DFT results

Compound; Space group; Theory; Remark; Highest phonon wavenumber at q = 0 (without LO–TO splitting) [cm-1]
Be₂Al₂S₅; P1; r2SCAN; without LO-TO splitting; 591
calcite-type InBO₃; -; r2SCAN; without LO-TO splitting; 1239